First-principles data

- Cu2WS2Se2, sheet, +1.6% biaxial strain in its plane: PW91 (remark: doubtful) electron affinity (EA) 4.11 eV